Calculated properties

1. amorphous gallium-zinc oxide (2:1 Ga:Zn), Ga atom (bonded to 4 O; 2.39 Å from the defect) at interstitial H (charge -1; as a hydroxyl; nearest metals Zn at 2.3 Å, Ga at 2.4 Å, Ga at 2.5 Å, Zn at 2.6 Å and Ga at 3.3 Å): r²SCAN (remark: not checked against measurements; a learned potential made the glass; it may ionize in a larger cell; metals trap two of the electrons; without the cell's charged background, about 0.2 eV higher per unit of positive charge; with the core hole its sign may differ) Ga 1s binding energy shift without final-state effects, relative to the Ga average in the defect-free film -0.11 eV, Ga 1s binding energy shift without final-state effects, relative to the same atom in the absence of the defect -0.04 eV
2. amorphous In-Ga oxide (In:Ga = 1:5), Ga atom (bonded to 5 O; 3.57 Å from the defect) at an O vacancy (charge +2; the missing O was bonded to 1 In and 2 Ga; nearest metals Ga at 2.5 Å, In at 2.7 Å, In at 3.4 Å, Ga at 3.6 Å and Ga at 3.7 Å): r²SCAN (remark: not checked against measurements; a learned potential made the glass; includes a lasting rearrangement of the glass; without the cell's charged background, about 0.2 eV higher per unit of positive charge; with the core hole its sign may differ) Ga 1s binding energy shift without final-state effects, relative to the Ga average in the defect-free film -0.11 eV, Ga 1s binding energy shift without final-state effects, relative to the same atom in the absence of the defect -0.35 eV
3. amorphous gallium-zinc oxide (5:1 Ga:Zn), Ga atom (bonded to 5 O; 3.86 Å from the defect) at interstitial H (charge -1; as H on metal; nearest metals Ga at 1.6 Å, Zn at 2.0 Å, Ga at 3.1 Å, Zn at 3.1 Å and Zn at 3.2 Å): r²SCAN (remark: not checked against measurements; a learned potential made the glass; usually not the lowest form at this charge; includes a lasting rearrangement of the glass; without the cell's charged background, about 0.2 eV higher per unit of positive charge; with the core hole its sign may differ) Ga 1s binding energy shift without final-state effects, relative to the Ga average in the defect-free film 0.03 eV, Ga 1s binding energy shift without final-state effects, relative to the same atom in the absence of the defect -0.06 eV
4. Ga2O3 in the amorphous state, Ga atom (bonded to 6 O; to 5 O without the defect; 3.98 Å from the defect) at an O vacancy with one H 2.3 Å away (charge -1; as H on metal; the missing O was bonded to 3 Ga; the metals nearest to the vacant site are Ga at 1.0 Å, Ga at 1.7 Å, Ga at 3.0 Å, Ga at 3.5 Å and Ga at 3.6 Å): r²SCAN (remark: not checked against measurements; a learned potential made the glass; metals trap two of the electrons; includes a lasting rearrangement of the glass; without the cell's charged background, about 0.2 eV higher per unit of positive charge; with the core hole its sign may differ) Ga 1s binding energy shift without final-state effects, relative to the Ga average in the defect-free film -0.99 eV, Ga 1s binding energy shift without final-state effects, relative to the same atom in the absence of the defect -0.79 eV